Compound  Symmetry  System  Functional  Remark  Result
cubic perovskite SrTaO₃  -  -  r2SCAN+rVV10  -  shear modulus 89 GPa; Young's modulus 234 GPa
cubic perovskite AgNiF3  Pm-3m  -  r²SCAN  -  formation energy -1.8 eV/atom
GaHf2AsS2  P-4m2  -  r²SCAN  -  density 9.04 g/cm³; energy above competing phases 37 meV/atom; cohesive energy 5.34 eV/atom; states at Fermi level 0.12 per eV per atom
La₃AsSe₃  R3c  (123̄2)-oriented surface  r2SCAN+rVV10  -  surface energy 1.0 J/m2
La₁₂Sc₈Al₁₁BO₄₈  I4̄  -  an estimate of Ce³⁺'s light (r2SCAN+U ΔSCF and a learned potential's force constants)  -  estimated Stokes shift of Ce³⁺ 0.42 eV; estimated width of each of Ce³⁺'s two emission bands at 300 K 287 meV
Pd₄SnSb₃  Imm2  -  r²SCAN  -  density 9.24 g/cm³; energy above competing phases -3 meV/atom; cohesive energy 3.87 eV/atom; states at Fermi level 0.36 per eV per atom
ordered K₁.₅Na₀.₅SnO₃  C2/m  -  r²SCAN  -  formation energy -1.8 eV/atom
Li₃NdAs₂  P3̄m1  -  G0W0 from r2SCAN  4f levels left out  calculated excess of the least direct gap over the band gap by G0W0, before the exciton 0.78 eV
K2Ge2SiO7  P21  -  r2SCAN+rVV10  -  density 3.43 g/cm³; energy above competing phases 33 meV/atom; cohesive energy 5.14 eV/atom
MgZnBeTe3  Cc  -  r2SCAN+rVV10  -  bulk modulus 49 GPa
Rb₂GdScO₄  Pbcm  -  r²SCAN  -  largest atomic moment 6.85 μB; magnetisation 0.00 T; lead of parallel spins over the best other order -2 meV per magnetic atom
DyRuSi₂  Cmcm  -  PBEsol  4f moments left out  net magnetic moment 0.0 μB/atom
Mo3Ge2Si4  Fmmm  (010) surface  r²SCAN  -  surface energy 2.0 J/m2
NbMnSi  Pnma  -  r²SCAN  -  density 6.89 g/cm³; energy above competing phases -72 meV/atom; cohesive energy 5.38 eV/atom; states at Fermi level 0.30 per eV per atom
antiperovskite Mn₃ZnN  Pm3̄m  -  r²SCAN  -  density 6.62 g/cm³; energy above competing phases -32 meV/atom; cohesive energy 3.56 eV/atom; states at Fermi level 0.37 per eV per atom
LiLaO(O₂)  P2₁/c  -  r²SCAN  -  formation energy -2.4 eV/atom